DFT results

Within PBEsol ΔSCF on r2SCAN+rVV10 geometries, a surface N atom (bonded to 3 H and Si; donating an H bond to Br, donating an H bond to N; 0.1 Å below the adsorbate-free surface's top heavy atom) beside reacted HBr (split into Br (with no bond to the surface) and H (on N)) on α-cristobalite SiO$_{2}$(101) with a surface NH$_{2}$ density of 4.9 nm⁻² (coverage 0.61 per nm²) (remark: its lab check passed, but had no case like this; one of several forms of this termination; the surface is metastable, as it has a lower form; other products may be lower) is found to have a binding energy E$_{b}$ of the nitrogen 1s level with respect to the vacuum level of the surface without adsorbates (calibrated to one measured line) of 404.78 eV. An N atom (in C4H12HfN2; bonded to 2 C and Hf) of the adsorbed product of the step Hf(NMe2)3* → Hf(NMe2)2* + NMe2* (earlier: Hf(NMe2)4 dissociates at its bond to NMe2) on bare monoclinic HfO2(-111) (coverage 0.76 per nm²) was studied in HSE06 ΔSCF on r2SCAN+rVV10 geometries (remark: its lab check passed, but had no case like this; the product may have lower forms), where its binding energy E$_{b}$ of the nitrogen 1s level with respect to the vacuum level of the surface without adsorbates (calibrated to one measured line) equals 402.77 eV. A surface N atom (bonded to 2 Si, and to W of the adsorbate; 0.2 Å below the adsorbate-free surface's top heavy atom) beside the adsorbed product of the step WF5* → WF4* + F* (earlier: WF6 dissociates at its bond to F) on clean β-Si$_{3}$N$_{4}$(0001) surface (coverage 0.67 per nm²) was studied in PBEsol ΔSCF on r2SCAN+rVV10 geometries (remark: its lab check passed, but had no case like this; the surface is metastable, as it has a lower form; the product may have lower forms; less sure, as electrons probably drifted into a level that the hole pulls down), where its binding energy E$_{b}$ of the nitrogen 1s level with respect to the vacuum level of the surface without adsorbates (calibrated to one measured line) equals 403.80 eV and its binding energy offset of the nitrogen 1s photoemission peak from the substrate's own peak equals 0.99 eV. A surface N atom (bonded to 3 Ti, and to Mg of the adsorbate; level with the adsorbate-free surface's top heavy atom) beside the adsorbed product of the step N-H* + MgCp2 → N-Mg(C5H5)* + CpH on (111)-oriented TiN with one NH on every N site of the next growth layer (coverage 1.08 per nm²) was studied in RPBE ΔSCF on r2SCAN+rVV10 geometries (remark: its lab check passed, but had no case like this; an idealized termination; the product may have lower forms), where its BE(N 1s) relative to the Fermi edge with single-line experimental calibration equals 395.73 eV and its binding energy offset of the nitrogen 1s photoemission peak from the substrate's own peak equals -1.48 eV. An N atom (in C12H33N4Zr; bonded to 2 C and Zr; one of 3 alike) of reacted Zr(NEtMe)4 (turned into C12H33N4Zr (with H from the slab, on O)) on amorphous Al2O3 with 7.2 OH per nm² (coverage 0.45 per nm²) was studied in PBEsol ΔSCF on r2SCAN+rVV10 geometries (remark: its lab check passed, but had no case like this; one small patch, and a learned potential made the glass; the surface is metastable, as it has a lower form; other products may be lower), where its binding energy E$_{b}$ of the nitrogen 1s level with respect to the vacuum level of the surface without adsorbates (calibrated to one measured line) equals 402.99 eV. A surface N atom (bonded to 4 Ta, and to Sn of the adsorbate; 0.3 Å above the adsorbate-free surface's top heavy atom) beside intact adsorbed Sn(NMe2)4 on bare cubic TaN(100), distorted (coverage 0.65 per nm²) was studied in RPBE ΔSCF on r2SCAN+rVV10 geometries (remark: its lab check passed, but had no case like this; the thin slab distorts; the surface is metastable, as it has a lower form; the slab is probably too thin, so it may be 0.4 eV off; at best metastable, as a reacted form is lower), where its BE(N 1s) relative to the Fermi edge with single-line experimental calibration equals 397.93 eV and its binding energy offset of the nitrogen 1s photoemission peak from the substrate's own peak equals -0.52 eV. An N atom (in C8H19N2Ta; bonded to 2 C and Ta) of the adsorbed product of the step O-H* + O-Ta(NtBu)(NEt2)2* → (O)2Ta(NtBu)(NEt2)* + HNEt2 (earlier: Ta(NtBu)(NEt2)3 binds at O-H and loses NEt2 as HNEt2) on a-InGaZnO$_{4}$ functionalized with OH at 6.9 groups/nm² (coverage 0.86 per nm²) was studied in r2SCAN ΔSCF on r2SCAN+rVV10 geometries (remark: its lab check passed, but had no case like this; one small patch, and a learned potential made the glass; the surface is metastable, as it has a lower form; the product may have lower forms), where its binding energy E$_{b}$ of the nitrogen 1s level with respect to the vacuum level of the surface without adsorbates (calibrated to one measured line) equals 402.07 eV. Within PBEsol ΔSCF on r2SCAN+rVV10 geometries, an N atom (in C6H18N3Sn; bonded to 2 C and Sn, and to Ge of the surface; one of 2 alike) of reacted Sn(NMe2)4 (split into C6H18N3Sn (on Ge) and C2H6N (on Ge)) on bare (100)-oriented germanium surface with asymmetric dimers in a primitive (2×2) pattern (coverage 0.78 per nm²) (remark: its lab check passed, but had no case like this; other products may be lower) is found to have a binding energy E$_{b}$ of the nitrogen 1s level with respect to the vacuum level of the surface without adsorbates (calibrated to one measured line) of 403.68 eV. Within PBEsol ΔSCF on r2SCAN+rVV10 geometries, an N atom (in C2H6N; bonded to 2 C, and to Ir of the surface) of the adsorbed product of the step Ta(NMe2)5 → Ta(NMe2)4* + NMe2* on bare (111)-oriented iridium surface (coverage 0.98 per nm²) (remark: its lab check passed, but had no case like this; the product may have lower forms) is found to have a BE(N 1s) relative to the Fermi edge with single-line experimental calibration of 397.76 eV.